{"formula": "amorphous-phase In₂O₃", "case": "In atom (bonded to 5 O at 2.06 to 2.23 Å), melt-quench model no. 1, without defects", "xc": "DFT (r2SCAN)", "remark": "such values missed their lab check, which had only other elements; a learned potential made the glass", "nuclear quadrupole interaction constant C_Q(¹¹⁵In) [MHz]": 198, "η_Q": 0.71}
{"formula": "amorphous In-Ga-Zn oxide (In:Ga:Zn = 1:3:2)", "case": "In atom (bonded to 6 O; 3.07 Å from the defect) at interstitial H (charge -1; as a hydroxyl; nearest metals Zn at 2.4 Å, Zn at 2.5 Å, Ga at 2.5 Å, Zn at 2.8 Å and In at 3.1 Å)", "xc": "HSE06 on r2SCAN geometries", "remark": "such values missed their lab check, which had only other elements; a learned potential made the glass; metals trap two of the electrons, and in HSE06 such forms are almost never as stable as charge +1; includes a lasting rearrangement of the glass", "nuclear quadrupole interaction constant C_Q(¹¹⁵In) [MHz]": 115}